Computed values

amorphous In–Ga mixed oxide, In:Ga = 1:5 in at.% | r²SCAN (remark: a learned potential made the glass; sensitive to soft modes) | ionic part of the static dielectric constant: 8.5